DFT results

CaZrV2O8 (space group I-4m2) by r²SCAN (remark: signs depend on the cell's orientation) => electronic term of the EO tensor element r<sub>13</sub> 0.85 pm/V, electronic term of the EO tensor element r<sub>51</sub> 0.69 pm/V
orthorhombic AlYSr<sub>2</sub>S<sub>5</sub> (space group Cmc2<sub>1</sub>) by r²SCAN (remark: signs depend on the cell's orientation) => electronic term of the EO tensor element r<sub>23</sub> -0.57 pm/V, electronic term of the EO tensor element r<sub>42</sub> -0.58 pm/V, electronic term of the EO tensor element r<sub>33</sub> -0.30 pm/V, electronic term of the EO tensor element r<sub>51</sub> 0.47 pm/V, electronic term of the EO tensor element r<sub>13</sub> 0.44 pm/V
trigonal WPdBaO<sub>6</sub> (space group P312) by r²SCAN (remark: signs depend on the cell's orientation) => electronic term of the EO tensor element r<sub>22</sub> -0.40 pm/V, electronic term of the EO tensor element r<sub>41</sub> 0.00 pm/V
triclinic ordered CuGa<sub>0.75</sub>Al<sub>0.25</sub>Se<sub>2</sub> (space group P1) by r²SCAN (remark: signs depend on the cell's orientation) => electronic term of the EO tensor element r<sub>21</sub> 1.99 pm/V, electronic term of the EO tensor element r<sub>31</sub> -1.93 pm/V, electronic term of the EO tensor element r<sub>62</sub> 1.99 pm/V, electronic term of the EO tensor element r<sub>53</sub> -1.94 pm/V, electronic term of the EO tensor element r<sub>63</sub> 1.39 pm/V, electronic term of the EO tensor element r<sub>41</sub> 1.40 pm/V
trigonal PtCaTeO<sub>6</sub> (space group P312) by r²SCAN (remark: signs depend on the cell's orientation) => electronic term of the EO tensor element r<sub>22</sub> -0.36 pm/V, electronic term of the EO tensor element r<sub>41</sub> 0.00 pm/V
orthorhombic InNaBr<sub>4</sub> (space group P2<sub>1</sub>2<sub>1</sub>2<sub>1</sub>) by r2SCAN and r2SCAN+rVV10 (remark: signs depend on the cell's orientation) => electronic term of the EO tensor element r<sub>63</sub> 0.25 pm/V, electronic term of the EO tensor element r<sub>41</sub> 0.25 pm/V, electronic term of the EO tensor element r<sub>52</sub> 0.25 pm/V
tetragonal MgAg<sub>2</sub>GeS<sub>4</sub> (space group I-4) by r²SCAN (remark: signs depend on the cell's orientation) => electronic term of the EO tensor element r<sub>41</sub> -1.25 pm/V, electronic term of the EO tensor element r<sub>63</sub> -1.20 pm/V, electronic term of the EO tensor element r<sub>51</sub> 0.50 pm/V, electronic term of the EO tensor element r<sub>13</sub> 0.48 pm/V
LuBiO3 (space group R3c) by r²SCAN (remark: signs depend on the cell's orientation) => electronic term of the EO tensor element r<sub>33</sub> -0.74 pm/V, electronic term of the EO tensor element r<sub>13</sub> -1.32 pm/V, electronic term of the EO tensor element r<sub>51</sub> -1.36 pm/V, electronic term of the EO tensor element r<sub>22</sub> -0.67 pm/V
tetragonal AlMnSi (space group I4mm) by r²SCAN (remark: signs depend on the cell's orientation) => electronic term of the EO tensor element r<sub>33</sub> -0.81 pm/V, electronic term of the EO tensor element r<sub>51</sub> 0.08 pm/V, electronic term of the EO tensor element r<sub>13</sub> 0.08 pm/V
Li2B10H10 (space group P6422) by r²SCAN (remark: signs depend on the cell's orientation) => electronic term of the EO tensor element r<sub>41</sub> 0.00 pm/V
cubic Mg<sub>4</sub>P<sub>6</sub>ON<sub>12</sub> (space group I-43m) by r²SCAN (remark: signs depend on the cell's orientation) => electronic term of the EO tensor element r<sub>41</sub> -0.80 pm/V
BaZnTe2O7 (space group Ama2) by r²SCAN (remark: signs depend on the cell's orientation) => electronic term of the EO tensor element r<sub>23</sub> 0.39 pm/V, electronic term of the EO tensor element r<sub>13</sub> 0.45 pm/V, electronic term of the EO tensor element r<sub>51</sub> 0.42 pm/V, electronic term of the EO tensor element r<sub>42</sub> 0.31 pm/V, electronic term of the EO tensor element r<sub>33</sub> -1.44 pm/V
beta-sodium aluminum dioxide by r²SCAN (remark: signs depend on the cell's orientation) => electronic term of the EO tensor element r<sub>33</sub> 0.35 pm/V, electronic term of the EO tensor element r<sub>23</sub> -0.11 pm/V, electronic term of the EO tensor element r<sub>51</sub> -0.14 pm/V, electronic term of the EO tensor element r<sub>42</sub> -0.11 pm/V, electronic term of the EO tensor element r<sub>13</sub> -0.14 pm/V
W2MoSe2S4 (space group P3m1) by r2SCAN and r2SCAN+rVV10 (remark: signs depend on the cell's orientation) => electronic term of the EO tensor element r<sub>33</sub> 0.69 pm/V, electronic term of the EO tensor element r<sub>51</sub> -0.12 pm/V, electronic term of the EO tensor element r<sub>13</sub> -0.05 pm/V, electronic term of the EO tensor element r<sub>22</sub> -0.06 pm/V
tetragonal InAgSiS<sub>4</sub> (space group I-4) by r²SCAN (remark: signs depend on the cell's orientation) => electronic term of the EO tensor element r<sub>41</sub> 2.00 pm/V, electronic term of the EO tensor element r<sub>63</sub> 1.98 pm/V, electronic term of the EO tensor element r<sub>13</sub> -3.30 pm/V, electronic term of the EO tensor element r<sub>51</sub> -3.33 pm/V
triclinic IrSi<sub>3</sub>P<sub>2</sub> (space group P1) by r²SCAN (remark: signs depend on the cell's orientation) => electronic term of the EO tensor element r<sub>33</sub> 1.56 pm/V, electronic term of the EO tensor element r<sub>53</sub> 0.69 pm/V, electronic term of the EO tensor element r<sub>12</sub> 0.55 pm/V, electronic term of the EO tensor element r<sub>31</sub> 0.71 pm/V, electronic term of the EO tensor element r<sub>61</sub> 0.54 pm/V, electronic term of the EO tensor element r<sub>11</sub> -0.48 pm/V
rhombohedral AlNb<sub>3</sub>As<sub>6</sub>O<sub>24</sub> (space group R3) by r²SCAN (remark: signs depend on the cell's orientation) => electronic term of the EO tensor element r<sub>33</sub> 0.72 pm/V, electronic term of the EO tensor element r<sub>11</sub> 0.36 pm/V, electronic term of the EO tensor element r<sub>22</sub> -0.20 pm/V, electronic term of the EO tensor element r<sub>41</sub> 0.00 pm/V, electronic term of the EO tensor element r<sub>13</sub> -0.11 pm/V, electronic term of the EO tensor element r<sub>51</sub> -0.11 pm/V
orthorhombic BeSiAsP (space group I2<sub>1</sub>2<sub>1</sub>2<sub>1</sub>) by r²SCAN (remark: signs depend on the cell's orientation) => electronic term of the EO tensor element r<sub>63</sub> -1.15 pm/V, electronic term of the EO tensor element r<sub>41</sub> -1.14 pm/V, electronic term of the EO tensor element r<sub>52</sub> -1.13 pm/V
orthorhombic LiCs<sub>2</sub>AsO<sub>4</sub> (space group Cmc2<sub>1</sub>) by r²SCAN (remark: signs depend on the cell's orientation) => electronic term of the EO tensor element r<sub>33</sub> 0.83 pm/V, electronic term of the EO tensor element r<sub>13</sub> -0.78 pm/V, electronic term of the EO tensor element r<sub>51</sub> -0.79 pm/V, electronic term of the EO tensor element r<sub>42</sub> 0.26 pm/V, electronic term of the EO tensor element r<sub>23</sub> 0.26 pm/V
triclinic Sn<sub>2</sub>B<sub>2</sub>O<sub>5</sub> (space group P1) by r²SCAN (remark: signs depend on the cell's orientation) => electronic term of the EO tensor element r<sub>23</sub> -0.12 pm/V, electronic term of the EO tensor element r<sub>11</sub> -0.73 pm/V, electronic term of the EO tensor element r<sub>13</sub> -0.06 pm/V, electronic term of the EO tensor element r<sub>51</sub> -0.06 pm/V, electronic term of the EO tensor element r<sub>32</sub> 0.09 pm/V, electronic term of the EO tensor element r<sub>31</sub> -0.28 pm/V
triclinic Zr<sub>2</sub>ON<sub>2</sub> (space group P1) by r²SCAN (remark: signs depend on the cell's orientation) => electronic term of the EO tensor element r<sub>22</sub> 1.12 pm/V, electronic term of the EO tensor element r<sub>11</sub> 1.26 pm/V, electronic term of the EO tensor element r<sub>32</sub> -0.95 pm/V, electronic term of the EO tensor element r<sub>43</sub> -0.93 pm/V, electronic term of the EO tensor element r<sub>31</sub> -0.70 pm/V, electronic term of the EO tensor element r<sub>53</sub> -0.69 pm/V
monoclinic Ti<sub>2</sub>ZrPb<sub>3</sub>O<sub>9</sub> (space group Cm) by r²SCAN (remark: signs depend on the cell's orientation) => electronic term of the EO tensor element r<sub>13</sub> -1.06 pm/V, electronic term of the EO tensor element r<sub>62</sub> -1.36 pm/V, electronic term of the EO tensor element r<sub>33</sub> 1.38 pm/V, electronic term of the EO tensor element r<sub>53</sub> -0.22 pm/V, electronic term of the EO tensor element r<sub>11</sub> -1.32 pm/V, electronic term of the EO tensor element r<sub>42</sub> 0.91 pm/V
triclinic Ta<sub>3</sub>Bi<sub>7</sub>O<sub>18</sub> (space group P1) by r²SCAN (remark: signs depend on the cell's orientation) => electronic term of the EO tensor element r<sub>33</sub> 0.09 pm/V, electronic term of the EO tensor element r<sub>42</sub> 0.18 pm/V, electronic term of the EO tensor element r<sub>12</sub> 0.02 pm/V, electronic term of the EO tensor element r<sub>11</sub> 0.10 pm/V, electronic term of the EO tensor element r<sub>62</sub> -0.14 pm/V, electronic term of the EO tensor element r<sub>61</sub> 0.02 pm/V
orthorhombic SrSi<sub>6</sub>N<sub>8</sub> (space group Imm2) by r²SCAN (remark: signs depend on the cell's orientation) => electronic term of the EO tensor element r<sub>23</sub> -0.24 pm/V, electronic term of the EO tensor element r<sub>13</sub> -0.11 pm/V, electronic term of the EO tensor element r<sub>33</sub> 0.87 pm/V, electronic term of the EO tensor element r<sub>42</sub> -0.23 pm/V, electronic term of the EO tensor element r<sub>51</sub> -0.11 pm/V
hexagonal Pr<sub>4</sub>NS<sub>3</sub>Cl<sub>3</sub> (space group P6<sub>3</sub>mc) by r²SCAN (remark: signs depend on the cell's orientation) => electronic term of the EO tensor element r<sub>33</sub> -1.85 pm/V, electronic term of the EO tensor element r<sub>13</sub> 0.40 pm/V, electronic term of the EO tensor element r<sub>51</sub> 0.37 pm/V
tetragonal MoTiY<sub>2</sub>O<sub>8</sub> (space group I-4) by r²SCAN (remark: signs depend on the cell's orientation) => electronic term of the EO tensor element r<sub>41</sub> -1.12 pm/V, electronic term of the EO tensor element r<sub>63</sub> -1.05 pm/V, electronic term of the EO tensor element r<sub>13</sub> -0.44 pm/V, electronic term of the EO tensor element r<sub>51</sub> -0.47 pm/V
half-Heusler IrTiAs by r²SCAN (remark: signs depend on the cell's orientation) => electronic term of the EO tensor element r<sub>41</sub> 2.53 pm/V
ZnIn2Se2S2 (space group C2) by r2SCAN and r2SCAN+rVV10 (remark: signs depend on the cell's orientation) => electronic term of the EO tensor element r<sub>12</sub> 3.00 pm/V, electronic term of the EO tensor element r<sub>32</sub> -2.66 pm/V, electronic term of the EO tensor element r<sub>61</sub> 3.12 pm/V, electronic term of the EO tensor element r<sub>43</sub> -2.66 pm/V, electronic term of the EO tensor element r<sub>41</sub> 0.10 pm/V, electronic term of the EO tensor element r<sub>22</sub> 0.22 pm/V
orthorhombic calcium borohydride borate (Ca<sub>3</sub>(BH<sub>4</sub>)<sub>3</sub>(BO<sub>3</sub>)) (space group Cmc2<sub>1</sub>) by r²SCAN (remark: signs depend on the cell's orientation) => electronic term of the EO tensor element r<sub>13</sub> -0.33 pm/V, electronic term of the EO tensor element r<sub>51</sub> -0.33 pm/V, electronic term of the EO tensor element r<sub>33</sub> 0.17 pm/V, electronic term of the EO tensor element r<sub>42</sub> 0.13 pm/V, electronic term of the EO tensor element r<sub>23</sub> 0.13 pm/V
monoclinic ZrSmF<sub>7</sub> (space group P2<sub>1</sub>) by r²SCAN (remark: signs depend on the cell's orientation) => electronic term of the EO tensor element r<sub>22</sub> -0.03 pm/V, electronic term of the EO tensor element r<sub>32</sub> 0.02 pm/V, electronic term of the EO tensor element r<sub>43</sub> 0.02 pm/V, electronic term of the EO tensor element r<sub>12</sub> 0.01 pm/V, electronic term of the EO tensor element r<sub>52</sub> 0.05 pm/V, electronic term of the EO tensor element r<sub>41</sub> 0.05 pm/V
Bi2ZnB2O7 (space group Pba2) by r²SCAN (remark: signs depend on the cell's orientation) => electronic term of the EO tensor element r<sub>23</sub> 0.36 pm/V, electronic term of the EO tensor element r<sub>33</sub> -0.04 pm/V, electronic term of the EO tensor element r<sub>51</sub> 0.03 pm/V, electronic term of the EO tensor element r<sub>13</sub> 0.03 pm/V, electronic term of the EO tensor element r<sub>42</sub> 0.34 pm/V
Mg2Mo3O8 (space group P63mc) by r2SCAN and r2SCAN+U (remark: signs depend on the cell's orientation) => electronic term of the EO tensor element r<sub>33</sub> 8.88 pm/V, electronic term of the EO tensor element r<sub>51</sub> -1.50 pm/V, electronic term of the EO tensor element r<sub>13</sub> -0.60 pm/V